Q: What does optB88-vdW//rev-vdW-DF2 give for CH₃O adsorbed on Ir(111) with a precoverage of 7.8 CO nm⁻² (periodic surface cell of 1.03 square nanometres) (remark: the same calculation in rev-vdW-DF2 missed its lab check on clean surfaces; the layer rearranges into a higher form than its reference, and a lower one may exist)?
A: The formation energy (against CH4(g), H2O(g) and H2(g)) is 1.24 eV and the change in adsorption energy from the clean surface (positive if weaker) is 0.17 eV.

Q: What does HSE06 (relaxed in HSE06) give for interstitial H in amorphous Ga-Sn oxide (Ga:Sn = 1:1) (mean over sites, Fermi level at the conduction band minimum, against ½H2) (remark: a learned potential made the glass; not checked against measurements; some of its traps are shallow in r2SCAN, and may ionise in a larger cell)?
A: The formation energy (charge -1) is -0.01 eV.

Q: What does optB88-vdW//rev-vdW-DF2 give for N* on Si-terminated NbSi₂(10-12) pre-covered with 3.9 Si nm⁻² (periodic surface cell of 1.53 square nanometres) (remark: the same calculation in rev-vdW-DF2 missed its lab check on clean surfaces; the surface itself rearranges; the search may have missed a lower arrangement of the layer)?
A: The formation energy (against NH3(g) and H2(g)) is -0.37 eV and the change in adsorption energy from the clean surface (positive if weaker) is 0.16 eV.

Q: What does r2SCAN meta-GGA give for V_O near an interface of Hf₀.₅Zr₀.₅O₂/SiO₂/Si(001) (3.6 Å into the amorphous Hf0.5Zr0.5O2 from interface 2, the first interface of SiO2 with Hf0.5Zr0.5O2, at a site bonded to 1 Hf + 3 Zr, Fermi level at the VBM of Si, against O2 molecules) (remark: one site in one model; a nearby site is lower; a lower state of another sort isn't counted; not checked against measurements)?
A: The formation energy (charge +1) is 4.97 eV.

Task: estimate the HSE06 hybrid DFT result for an Al vacancy near the interface of a Si₃N₄ layer on the polar faces of Al₀.₂₅Ga₀.₇₅N (3.2 Å into the Al0.25Ga0.75N from interface 1, the metal face, (0001), of Al0.25Ga0.75N against Si3N4, at a site bonded to 4 N, Fermi level at the VBM of Al0.25Ga0.75N, against fcc Al) (remark: one site in one model; a broken-symmetry spin state; a hybrid's energy for a metal is a doubtful reference; not checked against measurements).
Answer: formation energy (charge +1) 8.45 eV

Q: What does HSE06 hybrid DFT give for nitrogen on the oxygen site near the interface of a-Al₂O₃ on a-InGaZnO₄ (6.6 Å into the amorphous InGaZnO4 from interface 2, at a site bonded to 2 Ga + 1 In + 1 Zn, Fermi level at the VBM of amorphous InGaZnO4, against N2 molecules and O2 molecules) (remark: one site in one model; includes a wider rearrangement of the stack; not converged with the cell's size; an unsure charge correction; its depth differs with its charge; not checked against measurements)?
A: The formation energy (charge +2) is 1.04 eV.

Task: estimate the HSE06 hybrid DFT result for a Si vacancy near the interface of pseudomorphic Si0.5Ge0.5 on Si(001) (2.0 Å into the Si from interface 1, at a site bonded to 4 Si, Fermi level at the VBM of Si0.5Ge0.5, against Si) (remark: one site in one model; a nearby site is lower; a lower state of another sort isn't counted; not checked against measurements).
Answer: formation energy (charge +2) 4.86 eV, formation energy (charge +1) 4.45 eV, formation energy (charge 0) 4.02 eV and formation energy (charge -1) 4.29 eV

Task: estimate the HSE06 hybrid DFT result for interstitial H atom in the vicinity of the a-La₂O₃/a-SiO₂ interface (depth 5.5 Å in a-La₂O₃ from interface 1, q = +2: 1 La and 1 O neighbours, q = -1: 4 La neighbours, EF = E_VBM(a-La₂O₃), referenced to gas-phase H₂) (remark: one site in one model; the H stays a proton, with its electrons on the stack's own atoms; not checked against measurements).
Answer: formation energy (charge 0) 1.11 eV